Task: estimate the r²SCAN result for Mg-site Re in rock salt MgO (lowest-energy configuration for each charge state) (remark: the supercell may bias an open shell's anisotropy; not checked against measurements).
Answer: (dE_f/dε_∥)_min over orientations, (001) biaxial strain, tension positive, q = +1, EF = E_VBM -76 meV/%, maximum dE_f/dε over defect orientations for biaxial tensile strain in the (001) plane, q = +1, EF at the VBM -46 meV/%, minimum ∂E_form/∂ε over orientations, uniaxial tension along [110] with lateral relaxation, charge state +1, Fermi level at Ev -36 meV/% and strain coefficient of the formation energy (tension positive) for uniaxial loading along [110] with free lateral relaxation, most positive over orientations, charge +1, Fermi level at EV -22 meV/%

Q: What does r2SCAN+rVV10 give for single V atom on free-standing monolayer 1H-WS2 with one S of the top layer substituted by O (activated state for permeation through the membrane)?
A: The out-of-plane position relative to the sheet center plane is -0.60 Å, the net atomic charge of V from Bader analysis is 1.19 e, the Hirshfeld spin moment of V is 0.39 μB, the net spin magnetization is 1 μB, the closest V–O distance is 1.97 Å and the closest V–S distance is 2.23 Å.

Q: What does PBEsol on r2SCAN geometries give for the recoil ejection of H from the surface of (001) surface of aminated monoclinic HfO2 with bridge-bonded NH2 (3.8 nm⁻²) and bridge-bonded OH (3.8 nm⁻²) (T = 0 K, cell area A = 1.06 nm², outward recoil ⊥ surface, outermost H bound to 1 surface N) (remark: not checked against measurements)?
A: The unrelaxed binding energy of H (cost of removal as a neutral atom, all atoms fixed) is 5.36 eV.

Task: estimate the rev-vdW-DF2 result for CH at the S site of a free-standing CdI2-type (1T) ZrS2 monolayer (remark: such values missed their lab check).
Answer: (-1/+1) defect level above the top of the valence band 0.37 eV, (-1/+1) defect level below the bottom of the conduction band 0.77 eV and ε(+1/-1) − E_vac -6.23 eV